DFT results

r²SCAN run on Zn2TeSe in Cm, No. 8 finished: effective mass of electrons = 0.19 m_e
LDA run on SiSe2F5 in C2/m, No. 12 finished: N(E) within ~0.2 eV of E_F = 0.126 states/eV per atom
r²SCAN run on InAl3N3As in Pm, at 4 GPa (remark: without LO-TO splitting) finished: highest optical phonon frequency at Γ = 744 cm^-1
r²SCAN run on Na2CaCl4 in C2/m finished: computed E_g = 5.84 eV
r²SCAN+D3(BJ) run on Zr2SiAsTe2 in P-4m2, No. 115, under biaxial strain of +2.25% in the (001) plane finished: computed E_g = 0.00 eV
HISS run on Ni3Al2Bi in P-6m2, No. 187 finished: computed E_g = 0.00 eV
r²SCAN run on Ga4AlBN6 in R3, No. 146, +2% [0001] uniaxial strain (remark: without LO-TO splitting) finished: highest optical phonon frequency at Γ = 781 cm^-1
HSE06 run on SiP in I4mm, on the lattice of GeP finished: N(E) within ~0.2 eV of E_F = 0.179 states/eV per atom, mean Fermi velocity ⟨v_F⟩ = 16.38 10⁵ m/s
SevenNet-0+D3(BJ) (machine-learned potential) run on ZnTe (zinc telluride) in P6_422, No. 181, under biaxial strain of +2.4% in the (11-20) plane finished: lowest zone-centre optic mode frequency (negative when imaginary) = 34.08 cm^-1
r²SCAN run on cubic Na3PSe4 in I-43m finished: formation energy per atom = -0.91 eV atom⁻¹
PET-MAD-S 1.6 (machine-learned potential) run on Sc2InAl2N5 in R-3m, No. 166 finished: C44 = 142.8 GPa, Voigt-Reuss-Hill Poisson ratio ν_VRH = 0.221, longitudinal wave speed c_L in a polycrystal = 8.941 km/s, transverse sound velocity v_t of the polycrystalline aggregate = 5.352 km/s, Debye temperature Θ_D from the average sound velocity = 810.0 K
vdW-DF-cx run on Ti3C in Cmcm, No. 63 finished: computed E_g = 0.00 eV
B1WC run on Ba3Ca3Bi2SbH3 in R32, No. 155 finished: computed E_g = 1.31 eV
HSE06 run on Ge3Si7 in R3m, No. 160, under biaxial strain of -0.75% in the (0001) plane finished: computed direct band gap = 1.969 eV, E_strain = 1.630 meV/atom, average in-plane stress (tensile positive) = -1.689 GPa
PET-MAD-S 1.6 (machine-learned potential) run on CsRbS in F-43m, No. 216 finished: volume per atom = 42.3 A^3/atom
r²SCAN+rVV10 run on BeCd3S2Se2 in R3m finished: formation energy per atom = -0.61 eV atom⁻¹
r²SCAN run on GaB2P3 in P3m1, No. 156 finished: formation energy per atom = -0.26 eV atom⁻¹
PBEsol run on NaLi3B2F10 in C2/m, No. 12, under biaxial strain of -0.5% in the (001) plane (remark: without LO-TO splitting) finished: highest optical phonon frequency at Γ = 1077 cm^-1
rVV10 run on TiF (titanium monofluoride) in R-3m, No. 166, at 3 GPa finished: N(E) within ~0.2 eV of E_F = 0.350 states/eV per atom, mean Fermi velocity ⟨v_F⟩ = 1.552 10⁵ m/s
HSE06 run on SnHgSe2 in R3m, No. 160 finished: computed E_g = 0.63 eV
rVV10 run on TiZr2Se3S3 in P1 finished: volume per atom = 23.5 A^3/atom
PET-MAD-S 1.6 (machine-learned potential) run on VNb2 in Cmmm, No. 65 finished: bulk modulus K = 136 GPa
PBEsol run on SrFe2Sb2 in P-3m1, No. 164 finished: D_calc = 6.372 g/cm3, average nearest-neighbor distance = 2.659 angstrom, lattice parameter a = 4.024 angstrom, lattice constant c = 8.228 angstrom, average distance from the Fe site to its 7 nearest neighbors = 2.623 angstrom
rMS-RPBEl run on WZnAl2 in I-4m2, No. 119, at 10 GPa finished: volume per atom = 13.8 A^3/atom
DD-RSH-CAM run on CuAlSnSe4 in I-4, No. 82, under biaxial strain of +1% in the (001) plane finished: computed E_g = 2.19 eV [measured: unstrained CuAlSnSe4 (tetragonal): band gap = 1.9 eV]
PBEsol run on Ga2TaNbO8 in P2, No. 3 finished: static relative permittivity = 24.4
HSE06 run on ScInO3 in Pmn2_1, No. 31 (remark: doubtful: it includes the strain energy of another functional's geometry) finished: formation energy per atom = -2.46 eV atom⁻¹
HSE06 run on SnPbGeSi in I2_12_12_1, No. 24 finished: N(E) within ~0.4 eV of E_F = 0.068 states/eV per atom
r²SCAN run on HfWN2 in P-6m2, No. 187 finished: volume per atom = 12.5 A^3/atom
r²SCAN+D4 run on Rb2TeS2 in Cmc2_1, No. 36, under biaxial strain of +1% in the (001) plane finished: computed E_g = 1.39 eV
PET-OMAD-S (machine-learned potential) run on RhCu2Al4 in Cmmm finished: volume per atom = 14.2 A^3/atom
PET-OMAD-S+D3(BJ) (machine-learned potential) run on Li2TlGaS4 in I-4, No. 82 finished: bulk modulus K = 45 GPa